r²SCAN predicts that YTi2Rh3 (space group P4/mmm) has a real permittivity ε′ at 633 nm of 3.6 and an imaginary part of the dielectric function at 633 nm of 20.
r²SCAN gives NiIr3 (space group I4/mmm) a real permittivity ε′ at 633 nm of -21 and an imaginary part of the dielectric function at 633 nm of 36.
r²SCAN gives Heusler Co2VGa a real permittivity ε′ at 633 nm of 38 and an imaginary part of the dielectric function at 633 nm of 54.
r²SCAN gives Zr2Be2Cd (space group Cmmm) a real permittivity ε′ at 633 nm of 0.24 and an imaginary part of the dielectric function at 633 nm of 18.
r²SCAN gives NiIr2Zn (space group C2/m) a real permittivity ε′ at 633 nm of -12 and an imaginary part of the dielectric function at 633 nm of 24.
r²SCAN predicts that YSc2Ga2 (space group P4/mbm) has a real permittivity ε′ at 633 nm of -3.8 and an imaginary part of the dielectric function at 633 nm of 15.
r²SCAN gives BaCuAlGe2 (space group I-4m2) a real permittivity ε′ at 633 nm of 1.4 and an imaginary part of the dielectric function at 633 nm of 21.
r2SCAN+rVV10 predicts that La3ZnN (space group P4/mbm) has a real permittivity ε′ at 633 nm of -5.1 and an imaginary part of the dielectric function at 633 nm of 17.
r²SCAN predicts that Sc2Ni2Zn (space group P4/mbm) has a real permittivity ε′ at 633 nm of -8.9 and an imaginary part of the dielectric function at 633 nm of 18.
r²SCAN predicts that Zr3NiAu2Zn3 (space group P-62m) has a real permittivity ε′ at 633 nm of -2.0 and an imaginary part of the dielectric function at 633 nm of 25.
r²SCAN gives Co3Cu2Ga8 (space group Cmmm) a real permittivity ε′ at 633 nm of 2.0 and an imaginary part of the dielectric function at 633 nm of 16.
r2SCAN+rVV10 gives La4GaSbN (space group Cmcm) a real permittivity ε′ at 633 nm of 1.7 and an imaginary part of the dielectric function at 633 nm of 12.
r²SCAN predicts that MgIr6P4 (space group P-6m2) has a real permittivity ε′ at 633 nm of 14 and an imaginary part of the dielectric function at 633 nm of 12.
r²SCAN predicts that κ-Zr9Mo4Co has a real permittivity ε′ at 633 nm of -3.8 and an imaginary part of the dielectric function at 633 nm of 28.
r²SCAN gives Zr2Ta (space group C2/m) a real permittivity ε′ at 633 nm of -4.6 and an imaginary part of the dielectric function at 633 nm of 20.
r²SCAN gives InGa2 (space group P6_3/mmc) a real permittivity ε′ at 633 nm of -53 and an imaginary part of the dielectric function at 633 nm of 18.